Computed values

Sr<sub>4</sub>Bi<sub>6</sub>Se<sub>13</sub> (strontium bismuth selenide) [#11] by r²SCAN+rVV10 => effective mass of electrons 0.20 m_0
BiCd2InO6 [R3] by DFT-r2SCAN => effective mass of electrons 0.18 m_0
RbInHfF<sub>6</sub> (rubidium indium hafnium fluoride) [#163] by DFT-r2SCAN => effective mass of electrons 0.66 m_0
K<sub>3</sub>LiPa<sub>2</sub>Se<sub>6</sub> (potassium lithium protactinium selenide) [#12] by r²SCAN+rVV10 => effective mass of electrons 13.00 m_0
C<sub>16</sub>H<sub>11</sub>ClOSe [#2] by r²SCAN+rVV10 => effective mass of electrons 6.40 m_0
LiPrS<sub>2</sub>O<sub>8</sub> [#14] by DFT-r2SCAN => effective mass of electrons 2.50 m_0
SmLaNI<sub>2</sub>Br [#12] by r²SCAN+rVV10 => effective mass of electrons 1.20 m_0
Na<sub>2</sub>PbHfCl<sub>8</sub> (sodium lead hafnium chloride) [#10] by r²SCAN+rVV10 => effective mass of electrons 1.90 m_0
C<sub>5</sub>H<sub>5</sub>AuClNO [#2] by r²SCAN+rVV10 => effective mass of electrons 4.20 m_0
GeTeSe [#1] by r²SCAN+rVV10 => effective mass of electrons 0.45 m_0
CsLiMgS<sub>2</sub> (cesium lithium magnesium sulfide) [#12] by r²SCAN+rVV10 => effective mass of electrons 0.42 m_0
TlCuPu<sub>2</sub>S<sub>4</sub> (thallium copper plutonium sulfide) [#63] by DFT-r2SCAN => effective mass of electrons 4.60 m_0
LiAgUTe<sub>3</sub> (lithium silver uranium telluride) [#63] by r²SCAN+rVV10 => effective mass of electrons 2.20 m_0
C<sub>18</sub>H<sub>14</sub>F<sub>2</sub>N<sub>2</sub>Si [#2] by r²SCAN+rVV10 => effective mass of electrons 8.30 m_0
silver(I) tetrafluoroborate (AgBF<sub>4</sub>) [#62] by DFT-r2SCAN => effective mass of electrons 0.63 m_0
Cs<sub>2</sub>H<sub>2</sub>As<sub>2</sub>O<sub>7</sub> [#15] by DFT-r2SCAN => effective mass of electrons 0.55 m_0